formula; space group; case; method; remark; result
TiReS3Se; P3m1; -2% biaxial strain in the (0001) plane; PBE+D3(BJ); -; "largest atomic spin magnetic moment 0.254 Bohr magnetons; strain-induced change in total energy 8.782 meV/atom; avg. in-plane stress (+ = tension) -3.497 GPa"
Ti2SrBaO6; P4/mmm; -; GLLB-SC; doubtful; hole effective mass m_h* harmonically averaged over directions 1.160 m_0
MnFe2CoNi8; P4/mmm; -4.5% uniaxial strain along [001], other dimensions held; MEAM (force field); -; "strain-induced change in total energy 20.97 meV/atom; uniaxial normal stress (compression negative) -13.80 GPa"
ordered Sn0.25Si0.75; P3m1; ε_biax = +0.8% in the (0001) plane; DFT (PBE); -; theoretical E_g 0.00 eV
Pt4SSe3Te4; P3m1; +2% axial strain along [0001] at fixed cross-section; PBE+D3(BJ); -; "average distance from each atom to its closest neighbor 2.603 angstrom; shortest Se–X distance (X in the first shell) 2.556 angstrom; largest Se–ligand distance in the first coordination shell 2.584 angstrom"
ScLaS2Cl2; R3m; at 6 GPa; DFT (PBE); -; theoretical minimum direct band gap 2.440 eV
MnTiSr2O6; P4/mmm; under uniaxial strain of +2% in the [100] direction; DFT (PBE); not the ground state; magnetic moment 0.30 μ_B/atom
BeO; F-43m; +1.6% biaxial strain in the (111) plane, other dimensions held; r2SCAN meta-GGA; -; "strain-induced change in total energy 5.766 meV/atom; avg. in-plane stress (+ = tension) 8.487 GPa"